Computed values

## low-density a-InGaZnO$_4$ model with ρ = 4.75 g·cm⁻³, O atom (bonded to 2 In and 2 Zn; 3.85 Å from the defect) at interstitial H (charge +1; as a hydroxyl; nearest metals Ga at 2.4 Å, In at 2.7 Å, Ga at 3.3 Å, Zn at 3.5 Å and Ga at 3.7 Å)
DFT-r2SCAN results
remark: not checked against measurements; a learned potential made the glass; without the cell's charged background, about 0.2 eV higher per unit of positive charge; with the core hole its sign may differ
initial-state O 1s core-level shift (CLS) from the mean O binding energy in the defect-free film: 0.27 eV
initial-state O 1s core-level shift (CLS) from the same atom's binding energy in the pristine structure: 0.02 eV